We ran r2SCAN+U on Gd₂V₂O₇ (Fd-3m) and found that its average Bader charge of Gd is 2.17 e, its average Bader charge of V is 2.25 e and its average Bader charge of O is -1.26 e.
We ran DFT-r2SCAN on CaCu₃Al₂ (P6/mmm) and found that its real part ε1 of the complex permittivity for 633 nm light is -5.5 and its imaginary part of the dielectric function at 633 nm is 9.8.
We ran r2SCAN+U on SrCaMnF₆ (P312) and found that its E_form is -3.70 eV/atom.
We ran DFT-r2SCAN on EuCo₂Ga₈ (Pbam) and found that its net magnetization is 0.00 μB per atom.
We ran r2SCAN+rVV10 on CaGaNpCl₆ (P-31c) and found that its Np local moment is 3.68 Bohr magnetons.
When Sr₂UO₂N₂ (I4/mmm) is calculated with DFT-HSE06, the calculated bandgap is 2.22 eV.
When FeCrO₄F (C2/c) is calculated with DFT-HSE06, the largest sphere-integrated Fe moment magnitude is 4.04 Bohr magnetons.
We ran DFT-r2SCAN on Rb₂Sr(SeO₄)₂ (R-3m) and found that its m* of holes parallel to the (001) plane is 6.2 mₑ.